Calculated properties

* plutonium(III) hydride (space group P-3m1, No. 164), Sc incorporated on the Pu sublattice, 1 in every 12 substituted: DFT (PBEsol) unit-cell parameter a 3.622 Å, c 6.479 Å, ⟨d⟩ from the doped site to its 11 NNs 2.192 Å, ΔV/V (per-atom volumes) -2.569 %
* HfTiGe2O8 (space group Pm, No. 6), S incorporated on the O sublattice (site 1 of 8), 12.5% S-doped: hybrid DFT (HSE06) unit-cell parameter a 4.623 Å, lattice constant b 3.072 Å, c 9.448 Å, ΔV/V (per-atom volumes) 7.859 %
* Rh3Co13 (space group P-6m2, No. 187): DFT (r2SCAN) unit-cell parameter a 5.081 Å, c 8.227 Å
* BaTiN2 (space group P4/nmm, No. 129), Al incorporated on the Ti sublattice, 1 in every 8 substituted: DFT (r2SCAN) unit-cell parameter a 3.964 Å, c 8.069 Å, mean distance between the dopant and the closest atom 1.893 Å, ΔV/V (per-atom volumes) -0.698 %